{"compound": "a-InGaZnO4 (cooling rate 270 K/ps)", "system": "Ga atom (bonded to 4 O; 3.50 Å from the defect) at interstitial H (charge -1; as a hydroxyl; nearest metals Zn at 2.6 Å, Zn at 2.7 Å, Zn at 2.8 Å, In at 2.9 Å and In at 3.3 Å)", "method": "LAK on r2SCAN geometries", "remark": "such values missed their lab check; a learned potential made the glass; metals trap two of the electrons, and in HSE06 such forms are almost never as stable as charge +1; includes a lasting rearrangement of the glass", "⁷¹Ga C_Q [MHz]": -24.0}